Calculations on SnCuAg2 in P-6m2 with r2SCAN meta-GGA yield a lattice parameter along the a axis of 3.049 angstrom, a unit-cell parameter c of 17.97 angstrom, a crystallographic density Dx of 9.136 g cm⁻³, an average nearest-neighbor distance of 2.785 angstrom, a minimum first-shell distance around Ag of 2.676 angstrom and a first-shell Ag bond distance (max.) of 3.112 angstrom. With DFT (PBE), we obtain for ordered Sn0.125Si0.375Ge0.5 in Amm2 a lattice parameter along the a axis of 4.066 angstrom, a b-axis lattice constant of 8.152 angstrom, a unit-cell parameter c of 11.53 angstrom, a crystallographic density Dx of 4.288 g cm⁻³, an average nearest-neighbor distance of 2.457 angstrom and a minimum first-shell distance around Sn of 2.585 angstrom.